Calculated properties

DFT-PBEsol run on Mo2HfTaC2N2 (No. 12) finished: formation energy = -0.66 eV per atom
MVS run on BaAuFeF6 (No. 5) finished: largest spin moment on one atom = 4.282 μB
DFT-PBEsol run on PtAgCu2(110) slab (No. 123), film 5.9 angstroms in thickness finished: work function = 5.02 eV
GAM run on CdIn7Se8 (Pm), middle pair (remark: doubtful: it includes the strain energy of another functional's geometry) finished: interaction energy of the pair (negative for attraction) = 0.060 eV
DFT (r2SCAN) run on VW (No. 227), neutral interstitial carbon, 32-site supercell finished: largest shift of a host atom = 0.358 Å
DFT (r2SCAN) run on Co8Ni (No. 139) finished: density of states within about 0.4 eV of the Fermi level = 0.824 states/eV per atom, spin polarisation near the Fermi level = -67.23 %, largest spin moment on one atom = 1.953 μB
DFT-PBEsol run on K2Ge2F4ICl (No. 6) finished: formation energy = -2.00 eV per atom
DFT (r2SCAN) run on La3Au2As4, (010)-oriented slab, slab thickness of about 8 Å, surface indexed in the ordered cell finished: work function = 3.96 eV